DFT results

Formula  Symmetry  Case  Functional  Remark  E_form (EF at midgap) [eV]
tetragonal Hf₂O₅Se₂Y₂  I4/mmm, tetragonal  Nb at the Hf position, in the growth environment that most promotes this defect  r2SCAN with HSE06 band edges  further charges may be stable  0.99
C14H14N12O6Zn  P-1  C vacancy, site 2i at 0.17 0.8 0.59, in equilibrium with the phases into which the crystal would decompose  r2SCAN+rVV10 with HSE06 band edges  Its formation energy is below zero at every Fermi level, so either the crystal takes up this defect in bulk, or a competing phase that would limit it isn't listed  -0.78
monoclinic BaO₁₁Ti₅  P2₁/c, monoclinic  Nb at the Ti position, Wyckoff position 4e (0.48, 0.51, 0.73), at the chemical potential limit most favorable to the defect  r2SCAN with HSE06 band edges  further charges may be stable  -1.43
hexagonal Al₅C₃N  P6₃/mmc, hexagonal  antisite C on the N sublattice, in the growth environment that most promotes this defect  r2SCAN with HSE06 band edges  further charges may be stable  0.69
B1 PbTe  -  Co at the Pb position, in the growth environment that most promotes this defect  r2SCAN+rVV10 with HSE06 band edges  further charges may be stable  1.30
BiNbO4  P-1  Nb vacancy, site 2i at 0.26 0.67 0.18, in the growth that favours it most  r2SCAN with HSE06 band edges  further charges may be stable  2.36
orthorhombic O₃Sr₂Zn  Pnma, orthorhombic  Cl at the O position, 4c site (0.02, 0.25, 0.4), most favorable growth conditions for this defect  r2SCAN with HSE06 band edges  -  0.92
VO(PO4)  P4/n  Mo on V's site, in the growth that favours it most  r2SCAN+rVV10 with HSE06 band edges  further charges may be stable  -0.39
trigonal La₂O₂Se  P3̄m1, trigonal  Zr at the La position, in the growth environment that most promotes this defect  r2SCAN with HSE06 band edges  -  -0.20
collinsite (Ca₂Mg(PO₄)₂·2H₂O)  -  vanadium at the Mg position, in the growth environment that most promotes this defect  r2SCAN with HSE06 band edges  -  1.24
SnNb2O6  C2/c  Nb on Sn's site, in the growth that favours it most  r2SCAN with HSE06 band edges  further charges may be stable  1.57
Y4Hf3O12  P-1  Al on Hf's site, site 2i at 0.49 0.99 0.75, in the growth that favours it most  r2SCAN with HSE06 band edges  further charges may be stable  0.69
Hf7ZrO16  P-1  Hf on Zr's site, in the growth that favours it most  r2SCAN with HSE06 band edges  further charges may be stable  -0.01
tetragonal Ba₃In₂O₆  I4/mmm, tetragonal  interstitial Ba, in the growth environment that most promotes this defect  r2SCAN with HSE06 band edges  further charges may be stable  0.94
tetragonal Ba₂CaO₆W  I4/m, tetragonal  antisite Ca on the W sublattice, in the growth environment that most promotes this defect  r2SCAN with HSE06 band edges  -  3.96
In6WO12  R-3  W on In's site, in the growth that favours it most  r2SCAN with HSE06 band edges  further charges may be stable  -2.94
tetragonal K₂O₄U  I4/mmm, tetragonal  interstitial K, in the growth environment that most promotes this defect  r2SCAN with HSE06 band edges  -  -0.34
CrVO4-type InPO4  Cmcm  Mg on In's site, in the growth that favours it most  r2SCAN with HSE06 band edges  further charges may be stable  0.62
La2OSeF2  R-3m  F on Se's site, in the growth that favours it most  r2SCAN with HSE06 band edges  further charges may be stable  0.25
Ba2OTe  P4/nmm  K on Ba's site, site 2a at 0.75 0.25 0, in the growth that favours it most  r2SCAN+rVV10 with HSE06 band edges  further charges may be stable  0.45
trigonal Ge₃O₈Si  P3₂21, trigonal  Sb at the Ge position, 3a: 0.27, 0, 2/3, at the allowed chemical potentials giving the lowest defect E_f  r2SCAN with HSE06 band edges  -  1.04
tetragonal Hf₃O₈Zr  I4̄2m, tetragonal  Co at the Hf position, 4d site at (0, 0.5, 0.25), at the chemical potential limit giving the lowest defect formation energy  r2SCAN with HSE06 band edges  further charges may be stable  0.14
rhombohedral FNTh  R3̄m, rhombohedral  O at the F position, in the growth environment that most promotes this defect  r2SCAN with HSE06 band edges  -  0.08
2H-MoS₂  -  Bi at the Mo position, in the growth environment that most promotes this defect  r2SCAN+rVV10 with HSE06 band edges  -  4.21
ilmenite LiNbO₃  -  antisite Nb on the Li sublattice, in the growth environment that most promotes this defect  r2SCAN with HSE06 band edges  further charges may be stable  -3.41
orthorhombic CCa₄N₄  Pnma, orthorhombic  S at the N position, 4c site (0.5, 0.25, 0.62), most favorable growth conditions for this defect  r2SCAN with HSE06 band edges  further charges may be stable  0.95
Bi2Pt2O7  Fd-3m  Pb on Bi's site, in equilibrium with the phases into which the crystal would decompose  r2SCAN with HSE06 band edges  -  0.34
triclinic Ba₂Na₂O₂S₄U  P1̄, triclinic  Nb at the U position, in the growth environment that most promotes this defect  r2SCAN with HSE06 band edges  further charges may be stable  1.05
LSO (Lu₂O₅Si)  -  Cl at the O position, at (0.02, 0.1, 0.9), Wyckoff 8f, defect E_form minimized over allowed chemical potentials  r2SCAN with HSE06 band edges  -  0.45
Na5Hf2F13  C2/m  O on F's site, site 2d at 0 0.5 0.5, in the growth that favours it most  r2SCAN with HSE06 band edges  -  1.15
hexagonal Al₂BaO₄  P6₃, hexagonal  O monovacancy, 6c site (0.18, 0.68, 0.74), most favorable growth conditions for this defect  r2SCAN with HSE06 band edges  further charges may be stable  0.17
triclinic BiO₁₁Sr₂V₃  P1̄, triclinic  Sn at the Bi position, in the growth environment that most promotes this defect  r2SCAN with HSE06 band edges  further charges may be stable  -0.14